According to DFT (r2SCAN), AuPtHf₆ in Pm3̄, cubic has a shear modulus G of 52.7 GPa, a modulus of elasticity of 141 GPa, a transverse contraction ratio of 0.34, a calculated density of 15.3 g/cm³, a bulk modulus of 144 GPa and a universal anisotropy of 0.70.
According to r2SCAN+rVV10, Ba3LuSb3 in C2/c has a closest Lu–Sb contact distance of 3.01 angstrom and a closest Ba–Sb contact distance of 3.32 angstrom.
According to r2SCAN+SOC, Bi₅AuBa₈ in I4̄, tetragonal has a spin splitting of the valence band of 170 meV and a spin splitting of the conduction band of 68 meV.
At the DFT (r2SCAN) level, Cu₂Mg in P6₃/mmc, hexagonal shows a bare conduction-electron plasma energy E_p of 7.09 eV, a minimum unscreened plasma energy over polarizations of 6.46 eV, a lowest plasmon frequency of 11.01 eV, a plasmonic quality factor −ε_1/ε_2 at 633 nm of 1.9, a solar absorptance at zero transmittance of 17 % and a luminous transmittance T_lum for a 10 nm thin film of 36 %.
According to r2SCAN+rVV10, Ba₄TeSeS₂ in P2/m, monoclinic has an elastic constant C44 of 32.4 GPa, an elastic constant C55 of 32.4 GPa, an elastic constant C66 of 23.7 GPa, an elastic constant C15 of -11.3 GPa, an elastic constant C25 of 11.2 GPa and an elastic constant C35 of 0.1 GPa.
According to r2SCAN+rVV10, NpH₂F₄ in P2/m, monoclinic has a cell volume per atom of 15.1 A^3/atom.
According to DFT (r2SCAN), Zr3TiSn2 in Ibam has a total magnetic moment per atom of 0.00 μB per atom.
At the DFT (r2SCAN) level, Pt₅Fe₂ in C2/c, monoclinic shows a cell volume per atom of 14.7 A^3/atom.
According to DFT (r2SCAN), Ta4W3 in Cm has an elastic constant C11 of 374 GPa, an elastic constant C12 of 179 GPa, an elastic constant C13 of 184 GPa, an elastic constant C22 of 378 GPa, an elastic constant C23 of 187 GPa and an elastic constant C33 of 360 GPa.
At the hybrid DFT (HSE06) level, RbAlSe₂O₈ in P3̄, trigonal shows a computed smallest direct gap of 5.99 eV and a computed fundamental gap including spin–orbit effects of 5.85 eV.
At the r2SCAN+rVV10 level, Al₅Sb₃Po₃ in Pmm2, orthorhombic shows a cell volume per atom of 31.7 A^3/atom.
According to DFT (r2SCAN), NdLiGe in P6̄2m, hexagonal (remark: metallic, and in good metals electrons carry most of the heat) has a Pugh's ductility index (B/G) of 1.38, a v_l of 4.55 km s⁻¹, a transverse sound velocity of 2.76 km s⁻¹, an average speed of sound of 3.05 km s⁻¹, a Debye temperature T_D of 322 K and a κ_min of 0.70 W/m-K.
According to r2SCAN+rVV10, BaIO₃F in P2₁/c, monoclinic has a Bader volume averaged over Ba sites of 23.1 Å³, a Bader volume averaged over I sites of 16.3 Å³, a Bader volume averaged over O sites of 15.0 Å³ and a Bader volume averaged over F sites of 14.2 Å³.
According to r2SCAN+rVV10, RaBi2O4 in C2/m has an electron effective mass along the b axis of 0.27 m₀, an effective electron mass in the c direction of 0.59 m₀ and an a-axis electron effective mass of 2.5 m₀.
At the DFT (r2SCAN) level, Hf3C2N in P-3m1 shows a resistivity × MFP, worst axis of 26.8 ×10⁻¹⁶ Ω m².
According to DFT (r2SCAN), CdCaRbF₆ in Imma, orthorhombic has an electron occupation of the 4p subshell per rubidium atom of 6.0, a band center ε_4p − E_VBM of occupied Rb states of -6.86 eV, an electron occupation of the 4d subshell per cadmium atom of 9.7, a band center ε_4d − E_VBM of occupied Cd states of -5.69 eV, an electron occupation of the 2p subshell per fluorine atom of 5.7 and a band center ε_2p − E_VBM of occupied F states of -1.49 eV.
According to DFT (r2SCAN), Sc2RhZn in Fm-3m has a N(E_F) of 0.56 per eV per atom.
According to r2SCAN+U, MnLi₄O₄ in P1̄, triclinic has a cell volume per atom of 9.0 A^3/atom.
According to r2SCAN+SOC, In₂SiSe₃ in P1̄, triclinic has a spin splitting of the valence band of 0.00 meV, a linear-in-k valence-band spin-splitting parameter of 0.00 eV Å, a spin splitting of the conduction band of 0.00 meV and a spin-splitting coefficient α_CB of 0.00 eV Å.
According to r2SCAN+U, InMnBi₂O₆ in P1, triclinic has an onset of opposite-spin states below the top of the valence band of 0.62 eV and an opposite-spin CBM relative to the overall CBM of 1.18 eV.
At the DFT (r2SCAN) level, NiCuIn4 in I4/mcm shows a cell volume per atom of 19.3 A^3/atom.
According to r2SCAN shifted to the HSE06 gap, PbMgNpO6 in P-31c has a photon energy hν at the 1 per micron onset of direct absorption of 3.67 eV, a computed absorption onset energy minus bandgap of 1.05 eV, a photon energy hν at the 10 per micron onset of direct absorption of 3.96 eV, a linear absorption coefficient (direct transitions, 589 nm) of 0.00 per μm and a theoretical maximum power conversion efficiency of a 0.5 μm thick solar cell from direct absorption of 1.2 %.
At the r2SCAN+rVV10 level, AgBCl₄ in P4̄2c, tetragonal shows an electron band mass of 0.47 m₀.
According to r2SCAN+rVV10, PdRb₄P₂Se₈ in P1̄, triclinic has an average Rb Bader charge of 0.82 e, an average Pd Bader charge of 0.17 e, an average P Bader charge of 0.54 e and an average Se Bader charge of -0.56 e.
At the DFT (r2SCAN) level, VPaPbO₅ in C2/c, monoclinic shows an onset of opposite-spin states below the top of the valence band of 3.07 eV and an opposite-spin CBM relative to the overall CBM of 0.08 eV.
At the DFT (r2SCAN) level, Hf2Ta2Pd in I4/mmm shows an elastic constant C11 of 236 GPa, an elastic constant C12 of 124 GPa, an elastic constant C13 of 130 GPa, an elastic constant C33 of 225 GPa, an elastic constant C44 of 70.9 GPa and an elastic constant C66 of 74.1 GPa.
According to r2SCAN+rVV10, C₁₁H₁₂CoN₂O₄ in P1̄, triclinic has a shear modulus G of 8.1 GPa, a modulus of elasticity of 21.0 GPa, a transverse contraction ratio of 0.30, a calculated density of 1.83 g/cm³, a bulk modulus of 14.5 GPa and a universal anisotropy of 4.3.
At the DFT (r2SCAN) level, Ti2Ru3Sb2 in R3m shows a formation energy of -0.65 eV/atom.
At the r2SCAN+rVV10 level, Bi₈Au₃Ni in R3̄, rhombohedral shows a partial DOS of Ni 3d states at E_F per eV and Ni atom of 0.53, a partial DOS of Au 5d states at E_F per eV and Au atom of 0.12, a partial DOS of Bi 6s states at E_F per eV and Bi atom of 0.040 and a partial DOS of Bi 6p states at E_F per eV and Bi atom of 0.58.
According to DFT (r2SCAN), RaCuSF in P4/nmm has an E_hull of 17 meV atom⁻¹, an energy of cohesion of 4.49 eV/atom, a calculated density of 6.99 g/cm³ and a formation energy per atom including spin-orbit coupling of -2.189 eV/atom.
According to DFT (r2SCAN), MgSnC₂O₆ in R3̄, rhombohedral has a splitting of the top two valence bands of 1.10 eV.
According to DFT (r2SCAN), CoPdAs4 in P2/m has an average Co Bader charge of 0.14 e, an average Pd Bader charge of -0.13 e and an average As Bader charge of 0.00 e.